Simulation summary

compound & space group & case & functional & ΔE$_{f}$ [eV/atom] & lab value \\
\hline
MgNi2Bi4 & Cmcm & - & r²SCAN+rVV10 & -0.12 & - \\
Cu4O4TeS & P4/mmm & - & r²SCAN+rVV10 & -0.48 & - \\
La$_{2}$SbO$_{5}$ & P$\bar{1}$, no. 2 & - & r²SCAN+rVV10 & -2.99 & - \\
TlRuO$_{4}$ & P1, no. 1 & - & r²SCAN & -0.92 & - \\
BiMoO$_{4}$ & Pna2$_{1}$, no. 33 & - & r²SCAN+U & -1.76 & - \\
B3N3I2 & C2 & - & r²SCAN+rVV10 & -1.01 & - \\
Nb$_{2}$MoO$_{6}$ & P2$_{1}$/c, no. 14 & - & r²SCAN & -2.55 & - \\
Y$_{4}$GaN$_{5}$ & Cmc2$_{1}$, no. 36 & - & r²SCAN & -1.62 & - \\
ZrAu2AsP & Pmm2 & - & r²SCAN+rVV10 & -0.55 & - \\
Sr$_{4}$Y$_{4}$Mn$_{2}$Fe$_{3}$Zr$_{3}$O$_{24}$ & P2$_{1}$/c, no. 14 & - & r²SCAN & -3.08 & - \\
η-AuSn$_{4}$ & Ccce, no. 68 & no spin & r²SCAN & 0.03 & AuSn4 (phase not stated): formation enthalpy = -9.25 kcal/mol, or -0.0802 eV/atom (298.15 K) \\
Ba$_{3}$La$_{2}$Sb$_{4}$ & P2$_{1}$2$_{1}$2$_{1}$, no. 19 & - & r²SCAN & -1.39 & - \\
NdPd2Sb & No. 193 & spin polarization neglected & r²SCAN+rVV10 & -0.96 & - \\
FePdAl$_{2}$ & Fm$\bar{3}$m, no. 225 & - & r²SCAN & -0.54 & - \\
Mg$_{2}$MnWN$_{4}$ & Pmn2$_{1}$, no. 31 & - & r²SCAN & -0.92 & - \\
Zr2CuSi & Pnma & - & r²SCAN & -0.60 & - \\
Ga$_{7}$Ge$_{2}$ & P$\bar{1}$, no. 2 & - & r²SCAN & 0.08 & - \\
Ca$_{2}$RuO$_{3}$(OH)$_{3}$ & R3, no. 146 & - & r²SCAN+rVV10 & -1.89 & - \\
La3CuS5 & P63/mcm & - & rev-vdW-DF2 & -1.94 & - \\
Na$_{2}$HgSn & P6$_{3}$/mmc, no. 194 & - & r²SCAN+rVV10 & -0.29 & - \\
CaMgGe$_{2}$ & Cmmm, no. 65 & - & r²SCAN & -0.44 & - \\
Y$_{2}$AgNiO$_{5}$ & Immm, no. 71 & - & r²SCAN+U & -2.44 & - \\
Yb3Mg2Si3 & Cmcm & - & r²SCAN & -0.52 & - \\
SrCrSnAs$_{2}$ & Cmcm, no. 63 & - & r²SCAN & -0.58 & - \\
Ta$_{2}$MnCoRu$_{4}$ & P4/mmm, no. 123 & - & r²SCAN & -0.27 & - \\
CaAl$_{2}$TaS$_{6}$ & P2$_{1}$, no. 4 & - & r²SCAN & -1.47 & - \\
Ti2Ni3Bi3 & Cmcm & - & r²SCAN+rVV10 & -0.17 & - \\
Mn2HgGa & P4/mmm & - & r²SCAN & -0.05 & - \\
CaIn$_{2}$TiO$_{6}$ & R3, no. 146 & - & r²SCAN & -2.55 & - \\
CaHg$_{3}$As$_{6}$O$_{18}$Br$_{2}$ & P$\bar{1}$, no. 2 & - & r²SCAN+rVV10 & -1.35 & - \\
CdAlGeAs$_{3}$ & C2, no. 5 & - & r²SCAN+rVV10 & -0.28 & - \\
NiFe$_{2}$SiO$_{6}$ & P$\bar{1}$, no. 2 & - & r²SCAN+U & -2.01 & - \\